Formula; Symmetry; Case; Functional; Mean NN distance [Å]; Distance between the top and bottom atomic planes of the slab [Å]; Smallest interatomic separation [Å]
MgCu3(11-20) surface; R-3m; 8.1 Å slab; DFT-PBEsol; 2.477; 7.725; 2.395